Computed values

Formula; Space group; System; Method; Remark; Result
AlGaO3; Cc, #9; (010) surface plane, 8.4 Å film; PBEsol; -; electron affinity 4.09 eV
aluminum phosphide; Imm2, #44; neutral O at an interstitial site (O_i), under -1% of biaxial strain in the (110) plane, 32-atom cell, Al-rich; PBE; doubtful: it includes the strain energy of another functional's geometry; formation energy -1.39 eV
Ge4S3Se5; C2; -; GLLB-SC; doubtful; hole mass (harmonic mean over directions) 0.715 m_e
3R-zirconium dichloride; -; isolated sheet, 1 layer; HSE06@PBE; -; electron affinity 2.58 eV
yttrium niobate; P2/c, #13; (001) surface plane, 7.9 Å film; PBEsol; -; surface energy 0.99 J/m²
PtInGa; F-43m; Al substituting for Ga, 1 in 8; PBE; -; "lattice constant a 6.264 Å; mean distance from the doped site to its 4 nearest neighbours 2.682 Å; change in volume per atom -0.229 %"
GeSSe; P3m1; sheet, 2 layers; PBE+D3(BJ); doubtful; work function 5.92 eV
ordered MgS0.75Te0.25; P3m1, #156; I substituting for Te (I_Te), 1 in 4; PBEsol; -; "lattice constant a 4.121 Å; lattice constant c 13.58 Å; mean distance from the doped site to its 4 nearest neighbours 2.998 Å; change in volume per atom 0.120 %"
ordered InP0.5As0.5; R3m, #160; neutral antisite As on the In sublattice (As_In) (next to 1 As and 3 P), 32-atom cell, from the pure elements; PBE; -; formation energy 1.66 eV
ordered Si0.5Ge2.5N4; Pm, #6; neutral missing N atom (v_N) (site 2 of 8), 28-atom cell; PBEsol; -; "net spin moment of the cell 1 μB; largest spin moment on one atom 0.123 μB"
GaAl2In3S6; -; isolated sheet; PBEsol; doubtful; electron affinity 4.61 eV
ordered Zr0.5Ti0.5O2; I-4m2, #119; (100) surface plane, 5.8 Å film; SevenNet-l3i5+D3(BJ) (machine-learned potential); -; surface energy 0.94 J/m²
ordered PbSe0.125S0.375Te0.5; R-3m, #166; -; MACE-MPA-0 (machine-learned potential); -; "elastic constant C44 31.43 GPa; highest zone-centre vibration of the computed cell 154.8 cm⁻¹; energy of mixing from Pb2SeTe and Pb2STe in the R-3m structure 0.915 meV/atom; Poisson's ratio (Hill average) 0.279; longitudinal speed of sound in a polycrystal 3.027 km/s; transverse speed of sound in a polycrystal 1.676 km/s"
HfZrSi2; -; (010) film, about 11 Å thick (on the ordered crystal's own axes), with Ta for the outermost Zr; PBE; -; "mean distance to the nearest neighbour 2.558 Å; height between the outermost atoms 9.484 Å; distance from a replaced site to the nearest atom of the rest of the film 2.515 Å"
nickel trialuminide; P21/m, #11; (010) surface plane, 8.6 Å film; PW91; doubtful: it includes the strain energy of another functional's geometry; surface energy 1.06 J/m²
epsilon-titanium hydride; -; (101) surface plane, 12.7 Å film; PBE; -; density of states within about 0.2 eV of the Fermi level 0.544 states/eV per atom